Simulation summary

According to GGA-PBEsol, the band of the skeletal bend at CH bonded to two C and Ru (mixed with the antisymmetric Ru-C stretch of CH bonded to two C and Ru; the lower in wavenumber of 2 such; 2 modes per cell) at the reacting site before the step O-Ru(C5H5)* + H2O + H2O → O-Ru(OH)* + CpH + H2O (earlier: RuCp2 binds at O-H and loses Cp as CpH) on hydroxylated α-cristobalite SiO2(101) (single silanols, 4.9 OH/nm²) (slab model with a cell area of 1.6 nm²) (remark: such values missed their lab check in r2SCAN+rVV10) has a harmonic wavenumber (intensity-weighted mean) of 567 cm-1.
According to r2SCAN meta-GGA, H_i–La_Hf in o-hafnium oxide in Pca21 (charge -2, C1 symmetry, local vibrational mode: the 3rd highest of 3) has a harmonic wavenumber of 1155 cm-1, a harmonic wavenumber (D in place of the defect's H) of 856 cm-1 and a harmonic wavenumber (¹⁸O in place of ¹⁶O at an O 2.21 Å from the defect's H) of 1153 cm-1.
At the RPBE at r2SCAN's lattice level, F_N–Ca_Ga in gallium nitride (charge +1, Cs symmetry, local vibrational mode: the only one, mainly a stretch of Ca-F, in a phonon gap) (remark: its lab check passed, but had no case like this) shows a harmonic wavenumber of 409 cm-1.
According to GGA-PBEsol, the band of the antisymmetric N-H stretch of weakly hydrogen-bonded NH2 bonded to Si (6 modes per cell) at the reacting site before the step N-H* + HfBr4 → N-HfBr3* + HBr on (0001)-oriented β-Si3N4 with 6.0 NH2 and 6.0 NH surface species per nm² (slab model with a cell area of 1.5 nm²) (remark: such values missed their lab check in r2SCAN+rVV10) has a harmonic wavenumber (intensity-weighted mean) of 3509 cm-1.
According to rev-vdW-DF2, the band of the twist of CH2 bonded to C and Ru (mixed with the rock of CH2 bonded to C and Ru; the lower in wavenumber of 2 such; one mode per cell) at the reacting site after the step Ru(dmbd)(CO)3 → Ru(dmbd)(CO)2* + CO* (dmbd = 2,3-dimethylbutadiene) on adsorbate-free Al(111) (slab model with a cell area of 1.1 nm²) (remark: such values missed their lab check in r2SCAN+rVV10; the product may have lower forms) has a harmonic wavenumber of 754 cm-1.
At the HSE06 at r2SCAN's lattice level, N on O's site next to interstitial H in rutile SnO2 in P42/mnm (charge 0, Cs symmetry, local vibrational mode: the highest of 4, mainly a stretch of N-H) shows a harmonic wavenumber of 3419 cm-1.
According to r2SCAN meta-GGA, Nb on Mo's site next to O on S's site in 2H-MoS2 in P63/mmc (2H polytype, at the measured lattice, charge -1, Cs symmetry, local vibrational mode: the 3rd highest of 4) (remark: may lie within the host's longitudinal optical band) has a harmonic wavenumber of 486 cm-1.
At the r2SCAN+rVV10 level, the band of the C-H stretch of CH3 bonded to C (the higher in wavenumber of 2 such; 2 modes per cell) at the reacting site after the step SiH3(NiPr2) → SiH3* + NiPr2* on adsorbate-free Ru(0001) (slab model with a cell area of 1.0 nm²) (remark: such values missed their lab check in r2SCAN+rVV10; the product may have lower forms) shows a harmonic wavenumber (intensity-weighted mean) of 3043 cm-1, an anharmonic wavenumber (Morse estimate) of 2913 cm-1 and a harmonic wavenumber with D in place of H of 2229 cm-1.